DFT results

crystal	symmetry	system	method	near-Fermi-level density of states (DOS, window half-width ≈ 0.4 eV) [states/eV per atom]	spin polarisation in the vicinity of the Fermi level [%]	max. atomic spin moment m$_s$ [Bohr magnetons]
PdNi	P-6m2	m/n superlattice, m = 3, n = 3	DFT-PBE	1.635	-55.29	0.781